Within r²SCAN+rVV10, the removal of one surface atom as SiF4(g) on (2×1) Si(100) with Cl on every dimer atom, one each, after 6.8 nm⁻² of the Cl is displaced by F (surface unit cell of 1.18 nm²) (remark: not checked against measurements; an upper bound) is found to have a removal energy (at the easiest site found, with any ligands taken from the surface) of 4.25 eV. The removal of one surface atom as AlCl3(g) on Cl-covered Al(110) at a coverage of 17.8 Cl atoms/nm², starting from the clean surface (surface unit cell of 0.90 nm²) was studied in RPBE//r²SCAN+rVV10 (remark: not checked against measurements; a rebuilt layer, which a real surface needn't reach; an upper bound), where its removal energy (at the easiest site found, with any ligands taken from the surface) equals -0.95 eV. The removal of one surface atom as InCl3(g) on rearranged configuration of the OH-covered amorphous InGaZnO4 surface after exchange of 5.2 OH groups per nm² for Cl (surface unit cell of 1.16 nm²) was studied in rev-vdW-DF2//r²SCAN+rVV10 (remark: not checked against measurements; a rebuilt layer, which a real surface needn't reach; an upper bound; one patch of a glass that a learned potential made), where its removal energy (at the easiest site found, with any ligands taken from the surface) equals 5.25 eV. Within r²SCAN+rVV10, the removal of one surface atom as HfF4(g) on initially bare amorphous HfO2 surface at an adsorbed HF coverage of 15.1 nm⁻² (surface unit cell of 1.20 nm²) (remark: not checked against measurements; a rebuilt layer, which a real surface needn't reach; an upper bound; one patch of a glass that a learned potential made) is found to have a removal energy (at the easiest site found, with any ligands taken from the surface) of 3.11 eV.